orthorhombic MnZnF4 in #30
functional: PBEsol+U
remark: not the ground state; doubtful: it includes the strain energy of another functional's geometry
total-energy difference E − E_P-1: -0.09 meV per atom